{"compound": "NaNd(CO3)2", "space_group": "Pmc2_1", "system": "U: 5, valence: 3", "method": "r2SCAN+U, with Nd³⁺ and U = 5 eV", "uppermost filled 4f level position calculated with r2SCAN + Hubbard U [eV]": -3.3, "lowest empty 4f level in r2SCAN+U [eV]": 4.1}
{"compound": "praseodymium stannate pyrochlore", "system": "U: 5, valence: 3", "method": "r2SCAN+U, with Pr³⁺ and U = 5 eV", "uppermost filled 4f level position calculated with r2SCAN + Hubbard U [eV]": -1.0, "lowest empty 4f level in r2SCAN+U [eV]": 4.7}
{"compound": "EuLu2O4", "space_group": "Pnma", "system": "U: 5, valence: 2, element: Eu", "method": "r2SCAN+U, with Eu²⁺ and U = 5 eV", "uppermost filled 4f level position calculated with r2SCAN + Hubbard U [eV]": 1.6, "lowest empty 4f level in r2SCAN+U [eV]": 12.20}
{"compound": "Pm2SeO6", "space_group": "P21/c", "system": "U: 5, valence: 3", "method": "r2SCAN+U, with Pm³⁺ and U = 5 eV", "uppermost filled 4f level position calculated with r2SCAN + Hubbard U [eV]": -3.4, "lowest empty 4f level in r2SCAN+U [eV]": 4.4}